- Ag₃ScIn₂Se₆ in #12: HSE06 excess enthalpy over a mechanical mixture of R-3m AgScSe₂ and R-3m AgInSe₂ 15.62 meV per atom